orthorhombic RuGa$_2$(111)/orthorhombic CaH$_2$(011) junction
functional: r2SCAN+rVV10
work of separation W$_{sep}$: 1.40 J m-2
shortest interatomic distance across the interface: 1.71 Å
interface dipole Δ: 1.97 eV

tetragonal ZnIn$_2$Te$_4$(100)/tetragonal FeGa$_3$(001) junction
functional: r2SCAN+rVV10
work of separation W$_{sep}$: 1.26 J m-2
shortest interatomic distance across the interface: 2.48 Å
interface dipole Δ: 1.02 eV

tetragonal Sn(110)/monoclinic ZrS$_3$(001) junction
functional: r2SCAN+rVV10
remark: this method failed a lab check: work of separation
work of separation W$_{sep}$: 0.402 J m-2

P6/mmm NbB2(0001) on Pm-3m PbTiO3(100)
functional: r2SCAN+rVV10
remark: this method failed a lab check: work of separation
work of separation W$_{sep}$: 3.00 J m-2

tetragonal MoSi$_2$(101)/hexagonal YCo$_5$(11$\bar{2}$1) junction
functional: r2SCAN+rVV10
work of separation W$_{sep}$: 3.92 J m-2
shortest interatomic distance across the interface: 2.24 Å
contact potential across the interface: 1.05 eV

Pt(001) deposited on baddeleyite-type HfO$_2$($\bar{1}$11)
functional: r2SCAN+rVV10
remark: this method failed a lab check: a work of adhesion's change between two substrates
work of separation W$_{sep}$: 1.42 J m-2
work of adhesion (capped at twice the metal surface energy): 1.42 J m-2
wetting angle: 116 deg

cubic NdPt$_2$(100)/tetragonal Sn(100) junction
functional: r2SCAN+rVV10
work of separation W$_{sep}$: 2.30 J m-2
shortest interatomic distance across the interface: 2.67 Å
contact potential across the interface: 0.282 eV

P4/nmm LaSF(001) on F-43m GaP(100), fit 2
functional: r2SCAN+rVV10
work of separation W$_{sep}$: 0.899 J m-2
shortest interatomic distance across the interface: 2.61 Å
interface dipole Δ: -0.245 eV